DFT results

r²SCAN gives VHfSSe3 (P3m1) (spins ferromagnetic) (remark: doubtful: it includes the strain energy of another functional's geometry) a formation energy from the elements of -1.2 eV per atom. SevenNet-0 (machine-learned potential) predicts that NbS6Sr2Ti (P4/mmm, No. 123) has a formation energy from the elements of -1.4 eV per atom. PBE+U predicts that Ag3BaO12V4 (Im-3, No. 204) has a formation energy from the elements of -1.9 eV per atom. PBE+U gives Cs2Fe2In2O7 (P-31m, No. 162) a formation energy from the elements of -1.7 eV per atom.